{"compound": "F at the Rh Σ11 (113) symmetric tilt GB with [1-10] tilt axis (fcc)", "system": "most stable site, one solute atom per 0.84 nm²", "method": "DFT-r2SCAN", "d_min(F-Rh) at the F solute [Å]": 2.10, "Bader charge of the fluorine solute [e]": -0.68, "volume of the Voronoi polyhedron around the F solute [Å3]": 14.4}